Computed values

Within scalar-relativistic PBE0, a two-atom system of uncharged F and La in free space (lowest-energy state found, with respect to the isolated atoms) (remark: not checked against measurements) is found to have an interaction potential at an internuclear distance of 1.2 Å of 20.48 eV, an interaction potential at an internuclear distance of 1.3 Å of 10.07 eV, an interaction potential at an internuclear distance of 1.4 Å of 3.547 eV, an interaction potential at an internuclear distance of 1.5 Å of -0.651 eV and an interaction potential at an internuclear distance of 1.6 Å of -3.360 eV.

a two-atom system of uncharged Al and Ga in free space (lowest-energy state found, with respect to the isolated atoms) was studied in scalar-relativistic ωB97M-V (remark: not checked against measurements), where its interaction potential at an internuclear distance of 0.2 Å equals 7704.4 eV, its interaction potential at an internuclear distance of 0.25 Å equals 4855.1 eV, its interaction potential at an internuclear distance of 0.3 Å equals 3175.5 eV, its interaction potential at an internuclear distance of 0.35 Å equals 2150.0 eV, its interaction potential at an internuclear distance of 0.4 Å equals 1497.3 eV and its interaction potential at an internuclear distance of 0.45 Å equals 1075.0 eV.

a two-atom system of uncharged Be and Lu in free space (lowest-energy state found, with respect to the isolated atoms) was studied in scalar-relativistic r²SCAN (remark: not checked against measurements), where its interaction potential at an internuclear distance of 0.45 Å equals 625.8 eV, its interaction potential at an internuclear distance of 0.5 Å equals 455.7 eV, its interaction potential at an internuclear distance of 0.6 Å equals 257.2 eV, its interaction potential at an internuclear distance of 0.7 Å equals 154.9 eV, its interaction potential at an internuclear distance of 0.8 Å equals 96.26 eV and its interaction potential at an internuclear distance of 0.9 Å equals 60.51 eV.

Within scalar-relativistic LDA, an isolated neutral B–B atom pair (lowest-energy state found, with respect to the isolated atoms) (remark: not checked against measurements) is found to have an interaction potential at an internuclear distance of 0.05 Å of 5357.9 eV, an interaction potential at an internuclear distance of 0.07 Å of 3453.8 eV, an interaction potential at an internuclear distance of 0.1 Å of 2104.5 eV, an interaction potential at an internuclear distance of 0.125 Å of 1512.2 eV, an interaction potential at an internuclear distance of 0.15 Å of 1134.6 eV and an interaction potential at an internuclear distance of 0.2 Å of 687.1 eV.

a two-atom system of uncharged Br and Hf in free space (lowest-energy state found, with respect to the isolated atoms) was studied in scalar-relativistic ωB97M-V (remark: not checked against measurements; lacks spin-orbit coupling, which matters here), where its interaction potential at an internuclear distance of 1.1 Å equals 131.3 eV, its interaction potential at an internuclear distance of 1.2 Å equals 86.20 eV, its interaction potential at an internuclear distance of 1.3 Å equals 56.93 eV, its interaction potential at an internuclear distance of 1.4 Å equals 36.62 eV, its interaction potential at an internuclear distance of 1.5 Å equals 22.98 eV and its interaction potential at an internuclear distance of 1.6 Å equals 13.72 eV.

Within scalar-relativistic CCSD(T), a two-atom system of uncharged He and S in free space (lowest-energy state found, with respect to the isolated atoms) (remark: not checked against measurements) is found to have an interaction potential at an internuclear distance of 2 Å of 0.582 eV, an interaction potential at an internuclear distance of 2.2 Å of 0.286 eV, an interaction potential at an internuclear distance of 2.4 Å of 0.134 eV, an interaction potential at an internuclear distance of 2.6 Å of 0.058 eV and an interaction potential at an internuclear distance of 2.8 Å of 0.022 eV.

Within scalar-relativistic LDA, an isolated pair of neutral Co and Pt atoms (lowest electronic state found, relative to the separate atoms) (remark: not checked against measurements; lacks spin-orbit coupling, which matters here) is found to have an interaction potential at an internuclear distance of 1 Å of 144.2 eV, an interaction potential at an internuclear distance of 1.1 Å of 86.27 eV, an interaction potential at an internuclear distance of 1.2 Å of 51.20 eV, an interaction potential at an internuclear distance of 1.3 Å of 29.52 eV, an interaction potential at an internuclear distance of 1.4 Å of 16.00 eV and an interaction potential at an internuclear distance of 1.5 Å of 7.555 eV.

a two-atom system of uncharged Ne and Ba in free space (lowest-energy state found, with respect to the isolated atoms) was studied in scalar-relativistic r²SCAN (remark: not checked against measurements), where its interaction potential at an internuclear distance of 3.25 Å equals 0.097 eV and its interaction potential at an internuclear distance of 3.5 Å equals 0.076 eV.

a two-atom system of uncharged Si and Ge in free space (lowest-energy state found, with respect to the isolated atoms) was studied in scalar-relativistic Hartree-Fock (remark: not checked against measurements), where its interaction potential at an internuclear distance of 1.1 Å equals 46.72 eV, its interaction potential at an internuclear distance of 1.2 Å equals 31.59 eV, its interaction potential at an internuclear distance of 1.3 Å equals 21.27 eV, its interaction potential at an internuclear distance of 1.4 Å equals 14.06 eV, its interaction potential at an internuclear distance of 1.5 Å equals 9.016 eV and its interaction potential at an internuclear distance of 1.6 Å equals 5.567 eV.

a two-atom system of uncharged V and Au in free space (lowest-energy state found, with respect to the isolated atoms) was studied in scalar-relativistic CCSD(T) (remark: not checked against measurements), where its interaction potential at an internuclear distance of 0.35 Å equals 6750.7 eV, its interaction potential at an internuclear distance of 0.4 Å equals 4605.9 eV, its interaction potential at an internuclear distance of 0.45 Å equals 3235.4 eV, its interaction potential at an internuclear distance of 0.5 Å equals 2340.0 eV, its interaction potential at an internuclear distance of 0.6 Å equals 1293.6 eV and its interaction potential at an internuclear distance of 0.7 Å equals 726.9 eV.

Within scalar-relativistic Hartree-Fock, a two-atom system of uncharged Si and Zn in free space (lowest-energy state found, with respect to the isolated atoms) (remark: not checked against measurements) is found to have an interaction potential at an internuclear distance of 1.8 Å of 2.587 eV, an interaction potential at an internuclear distance of 2 Å of 0.795 eV and an interaction potential at an internuclear distance of 2.2 Å of 0.002 eV.

a two-atom system of uncharged Kr and Rh in free space (lowest-energy state found, with respect to the isolated atoms) was studied in scalar-relativistic ωB97M-V (remark: not checked against measurements), where its interaction potential at an internuclear distance of 2.2 Å equals 0.193 eV, its interaction potential at an internuclear distance of 2.4 Å equals -0.226 eV, its interaction potential at an internuclear distance of 2.6 Å equals -0.299 eV, its interaction potential at an internuclear distance of 2.8 Å equals -0.260 eV and its interaction potential at an internuclear distance of 3 Å equals -0.198 eV.

Within scalar-relativistic MP2, a two-atom system of uncharged Mn and Xe in free space (lowest-energy state found, with respect to the isolated atoms) (remark: not checked against measurements) is found to have an interaction potential at an internuclear distance of 0.45 Å of 2890.4 eV, an interaction potential at an internuclear distance of 0.5 Å of 2083.7 eV, an interaction potential at an internuclear distance of 0.6 Å of 1125.9 eV, an interaction potential at an internuclear distance of 0.7 Å of 660.4 eV, an interaction potential at an internuclear distance of 0.8 Å of 413.0 eV and an interaction potential at an internuclear distance of 0.9 Å of 266.4 eV.

Within scalar-relativistic PBE0, a two-atom system of uncharged Ge and As in free space (lowest-energy state found, with respect to the isolated atoms) (remark: not checked against measurements) is found to have an interaction potential at an internuclear distance of 0.6 Å of 934.3 eV, an interaction potential at an internuclear distance of 0.7 Å of 543.5 eV, an interaction potential at an internuclear distance of 0.8 Å of 305.2 eV, an interaction potential at an internuclear distance of 0.9 Å of 178.6 eV, an interaction potential at an internuclear distance of 1 Å of 108.8 eV and an interaction potential at an internuclear distance of 1.1 Å of 68.10 eV.

Within scalar-relativistic Hartree-Fock, a two-atom system of uncharged Na and As in free space (lowest-energy state found, with respect to the isolated atoms) (remark: not checked against measurements) is found to have an interaction potential at an internuclear distance of 0.5 Å of 737.8 eV, an interaction potential at an internuclear distance of 0.6 Å of 436.6 eV, an interaction potential at an internuclear distance of 0.7 Å of 263.0 eV, an interaction potential at an internuclear distance of 0.8 Å of 156.5 eV, an interaction potential at an internuclear distance of 0.9 Å of 95.42 eV and an interaction potential at an internuclear distance of 1 Å of 60.50 eV.

Within scalar-relativistic r²SCAN, an isolated pair of neutral He and Ni atoms (lowest electronic state found, relative to the separate atoms) (remark: not checked against measurements) is found to have an interaction potential at an internuclear distance of 0.25 Å of 762.9 eV, an interaction potential at an internuclear distance of 0.3 Å of 490.8 eV, an interaction potential at an internuclear distance of 0.35 Å of 327.5 eV, an interaction potential at an internuclear distance of 0.4 Å of 226.1 eV, an interaction potential at an internuclear distance of 0.45 Å of 160.9 eV and an interaction potential at an internuclear distance of 0.5 Å of 117.5 eV.

a two-atom system of uncharged Cs and Ir in free space (lowest-energy state found, with respect to the isolated atoms) was studied in scalar-relativistic MP2 (remark: not checked against measurements; less sure, as one determinant describes the pair poorly), where its interaction potential at an internuclear distance of 0.6 Å equals 2498.2 eV, its interaction potential at an internuclear distance of 0.7 Å equals 1443.6 eV and its interaction potential at an internuclear distance of 0.8 Å equals 864.8 eV.

Within scalar-relativistic PBE0, an isolated pair of neutral Sr and I atoms (lowest electronic state found, relative to the separate atoms) (remark: not checked against measurements) is found to have an interaction potential at an internuclear distance of 1.4 Å of 62.67 eV, an interaction potential at an internuclear distance of 1.5 Å of 44.94 eV, an interaction potential at an internuclear distance of 1.6 Å of 31.93 eV, an interaction potential at an internuclear distance of 1.8 Å of 15.24 eV, an interaction potential at an internuclear distance of 2 Å of 6.086 eV and an interaction potential at an internuclear distance of 2.2 Å of 1.141 eV.

a two-atom system of uncharged O and S in free space (lowest-energy state found, with respect to the isolated atoms) was studied in scalar-relativistic CCSD(T) (remark: not checked against measurements), where its interaction potential at an internuclear distance of 0.1 Å equals 9596.5 eV, its interaction potential at an internuclear distance of 0.125 Å equals 6743.3 eV, its interaction potential at an internuclear distance of 0.15 Å equals 4989.6 eV, its interaction potential at an internuclear distance of 0.2 Å equals 2992.0 eV, its interaction potential at an internuclear distance of 0.25 Å equals 1904.8 eV and its interaction potential at an internuclear distance of 0.3 Å equals 1260.3 eV.

a two-atom system of uncharged Nb and Bi in free space (lowest-energy state found, with respect to the isolated atoms) was studied in scalar-relativistic Hartree-Fock (remark: not checked against measurements), where its interaction potential at an internuclear distance of 0.9 Å equals 477.7 eV and its interaction potential at an internuclear distance of 1 Å equals 307.0 eV.

Within scalar-relativistic ωB97M-V, a two-atom system of uncharged Sr and Mo in free space (lowest-energy state found, with respect to the isolated atoms) (remark: not checked against measurements; the basis may hold a barely bound electron too tightly) is found to have an interaction potential at an internuclear distance of 0.35 Å of 6579.4 eV.

Within scalar-relativistic r²SCAN, an isolated pair of neutral N and O atoms (lowest electronic state found, relative to the separate atoms) (remark: not checked against measurements) is found to have an interaction potential at an internuclear distance of 0.25 Å of 865.9 eV, an interaction potential at an internuclear distance of 0.3 Å of 600.3 eV, an interaction potential at an internuclear distance of 0.35 Å of 428.3 eV, an interaction potential at an internuclear distance of 0.4 Å of 303.6 eV, an interaction potential at an internuclear distance of 0.45 Å of 212.8 eV and an interaction potential at an internuclear distance of 0.5 Å of 147.6 eV.

a two-atom system of uncharged Mn and Pd in free space (lowest-energy state found, with respect to the isolated atoms) was studied in scalar-relativistic ωB97M-V (remark: not checked against measurements), where its interaction potential at an internuclear distance of 1.2 Å equals 45.73 eV, its interaction potential at an internuclear distance of 1.3 Å equals 29.36 eV, its interaction potential at an internuclear distance of 1.4 Å equals 19.37 eV, its interaction potential at an internuclear distance of 1.5 Å equals 12.10 eV, its interaction potential at an internuclear distance of 1.6 Å equals 7.185 eV and its interaction potential at an internuclear distance of 1.8 Å equals 1.742 eV.

Within scalar-relativistic CCSD(T), an isolated pair of neutral Cr and Tc atoms (lowest electronic state found, relative to the separate atoms) (remark: not checked against measurements; less sure, as one determinant describes the pair poorly) is found to have an interaction potential at an internuclear distance of 1.4 Å of 7.292 eV, an interaction potential at an internuclear distance of 1.5 Å of 2.483 eV and an interaction potential at an internuclear distance of 1.6 Å of 0.280 eV.